Calculations on a Si atom (bonded to 4 Si at 2.35 to 2.44 Å; 1.4 Å from the defect's centre; 0.8 Å into the Si from the interface) at an O vacancy (charge 0; 0.2 Å into the amorphous SiO2 from the interface) in a stack of SiO2 on Si(110) with r2SCAN ΔSCF on HSE06 geometries (remark: atoms' shifts narrowly missed their lab check; one small model of the interface; the frozen core made Si's shifts 12% too large in test molecules) yield a Si 2p core-level binding-energy shift ΔE_B from the average peak position inside the pristine silicon of 0.06 eV.